NO on 1 ML H-capped Si(110) (one H atop each top Si), coverage 0.80 per nm², reacted: its N on 2 Si, inserted into a surface bond, and in the surface 1 Si-Si bond opened / rev-vdW-DF2//r2SCAN+rVV10 (remark: not checked against measurements; other products may be lower) / energy of reactive adsorption from the gas phase, negative for exothermic adsorption: -0.81 eV